Crystal; Space group; System; Method; Remark; Result
the gas-phase dissociation Nb(NtBu)H2 → Nb(NtBu)H + H; -; -; r2SCAN-D4//ωB97X-D3(BJ); not checked against measurements; bond dissociation energy at 0 K 2.92 eV
antimony-doped 4H-SiC (P6_3mc) containing 1.3×10²¹ cm⁻³ of substitutional Sb_C (2.78% of that sublattice); -; periodic array of neutral dopants, site beside 4 Si (hexagonal), at the undoped r2SCAN lattice, site symmetry 3m; r2SCAN; "not checked against measurements; another form is close in energy, and other methods may prefer it"; "lattice strain along c if the cell were freed 1.099 %; lattice strain perpendicular to c if the cell were freed 1.023 %; linear lattice strain per dopant density 7.80 Å³; theoretical change in the band gap from the dopants' lattice strain alone -0.002 eV"
gas-phase adduct of MoCl4 with Si2H6 preceding the silylation step that forms Mo(SiH3)Cl3 and SiH3Cl; -; triplet; PBE0-D3(BJ)//ωB97X-D3(BJ); not checked against measurements; enthalpy at 298 K relative to the separated reactants -17.0 kJ/mol
hydrogenated amorphous silicon carbide (SiC:H) with 42% H (modelled as Si40C44H60); -; one Ar atom, at one cell's lowest site, centred 2.26 Å from the nearest atom of the undisturbed glass, closest contact Ar to H 2.44 Å; rev-vdW-DF2 on r2SCAN+rVV10 geometries; "not checked against measurements; the glass is a bond-switching model"; solution energy (from the free gas, negative if bound) 0.08 eV
Sb-doped SnO2 (P42/mnm, 6.25% of Sn sites substituted, 1.7×10²¹ cm⁻³); -; periodic array of neutral dopants, at the undoped r2SCAN lattice, no spin-orbit coupling; r2SCAN; not checked against measurements; "Fermi level above the conduction band edge (undoped host with as many electrons in rigid bands) 1.580 eV; density of states at the Fermi level (undoped host with as many electrons in rigid bands) 2.3e+21 per eV per cm³"
monoclinic (P21/c) Hf0.5Zr0.5O2 with La on 3.12% of the cation sites, Sc on 3.12% of the cation sites and compensating vacancies on 1.56% of the O sites; -; stress-free, one quasi-random Hf15Zr15LaScO63 cell; r2SCAN+rVV10; not checked against measurements; "Hill bulk modulus 173 GPa; Hill shear modulus 93 GPa"
Ge on In's site near the interface of amorphous HfO2 on amorphous In2O3; -; 3.1 Å into the amorphous In2O3 from interface 1; r2SCAN; "one site in one model; shallow levels aren't counted; includes a wider rearrangement of the stack"; "stable charge with the Fermi level at the VBM of amorphous In2O3 3 e; stable charge with the Fermi level at the CBM of amorphous In2O3 1 e"
amorphous Al2O3 with 7.2 OH per nm²; -; "reaction O-H* + MoOCl4 → O-MoOCl3* + HCl at a full inhibitor layer of acetylacetone (enol) (bound by Hacac + OH* → C5H7O2* + H2O; 3.6 per nm²), 1.11 nm² cell"; rev-vdW-DF2//r2SCAN+rVV10; "not checked against measurements; from a constrained structure, not a true saddle; one patch of a glass that a learned potential made; the slab has a lower form"; "transition-state energy (relative to the separated reactants) 1.31 eV; shift of the transition-state energy by the inhibitor (inhibited less uninhibited surface, each at its best site) 2.30 eV"
AlSb; F-43m, no. 216; coherent twin boundary with (111) as the twin plane, a rotation twin, under 2% tensile biaxial strain in the plane, repeated every 36 Å; HSE06 on r2SCAN geometries; "not checked against measurements; a shift away from the gap comes only from the repetition"; "theoretical band gap narrowing 0.054 eV; valence band edge relative to the perfect crystal's -0.003 eV; conduction band edge relative to the perfect crystal's -0.057 eV"
ordered Hf0.5Zr0.5O2; Pc, no. 7; antimony atom occupying a hafnium lattice site, polar orthorhombic phase, Hf and Zr in alternate (001) planes, charge +1; r2SCAN; -; "Bader charge of O (mean over 5 atoms 2.0 Å from the defect's centre) -1.30 e; Bader charge of O (one atom 2.1 Å from the defect's centre) -1.33 e; Bader charge of O (one atom 2.6 Å from the defect's centre) -1.30 e; Bader charge of O (one atom 3.3 Å from the defect's centre) -1.32 e; Bader charge of Zr (mean over 2 atoms 3.4 Å from the defect's centre) 2.67 e; Bader charge of Zr (one atom 3.5 Å from the defect's centre) 2.68 e"
gas-phase reaction Ti(NMe2)4(NH2Me) → Ti(NMe2)4 + MeNH2; -; -; ωB97M-V//PBE0-D3(BJ); not checked against measurements; "bond dissociation enthalpy at 298 K 23.4 kJ/mol; Gibbs energy of reaction at 298 K and 1 bar -28 kJ/mol; Gibbs energy of reaction at 500 K and 1 bar -62 kJ/mol; Gibbs energy of reaction at 700 K and 1 bar -95 kJ/mol"
loss of a neutral Sn atom from gaseous SnI⁺ to give I⁺; -; -; ωB97M-V//ωB97X-D3(BJ); "not checked against measurements; an atom's spin-orbit lowering may be too small"; dissociation energy at 0 K 5.96 eV
amorphous SiO2 with 4.1 OH/nm²; -; "reaction O-H* + MoO2Cl2 → O-MoO2Cl* + HCl at a full inhibitor layer of butyltrihydroxysilane (bound by Si(nBu)(OH)3 + H* → SiC4H11O2* + H2O; 2.8 per nm²), less one molecule per cell,, 1.45 nm² cell"; r2SCAN+rVV10; "not checked against measurements; one patch of a glass that a learned potential made; the slab has a lower form"; "transition-state energy (relative to the separated reactants) -0.57 eV; activation barrier (from the adsorbed state) 0.48 eV; reaction energy (from the separated reactants to the adsorbed products) -0.99 eV; reaction energy (from the separated reactants to the separated products) -0.53 eV"
monoclinic ZrO2; -; zirconium self-interstitial, charge +3, spin 1/2, about C1 symmetry, nucleus: Zr with 7 O at 2.01 to 2.36 Å and 1 Zr at 2.57 Å, 2.57 Å from the atom with the most spin; DD-PBE0 on HSE06 geometries; "hardly checked against measurements for such a metal; the orbital term is left out, and may be large; the isotropic part lacks core polarization"; axial ⁹¹Zr hyperfine coupling b (A∥ = a + 2b) -17.0 MHz
bare (111)-oriented Cu2O surface; -; ordered monolayer of the sulfonic acid C6H6O3S (R-SO3H → RSO3* + H*, R = phenyl, H* on a surface anion), 4.84 molecules per nm², 3 per cell; rev-vdW-DF2; "a non-stoichiometric surface may be more stable; not every molecule is bonded to the surface; protons moved, so the layer isn't quite the equation's product; includes a rearrangement of the surface"; "mean number of bonds to the surface 0.67 per molecule; mean bond length from the molecule's O to the surface's Cu 1.89 Å"
substrate-free 1L-InSe with one adsorbed Al atom; -; -; r2SCAN+rVV10 with spin–orbit coupling; such values missed their lab check; "transition level above valence band (+2/+1) -0.32 eV; transition level below conduction band (+2/+1) 2.37 eV; transition level relative to the vacuum level (+2/+1) -6.56 eV"